DFT results

BaLiTeF (P4/nmm) | DFT (LDA) (remark: without LO-TO splitting) | maximum zone-center phonon frequency (no LO-TO splitting): 377 cm-1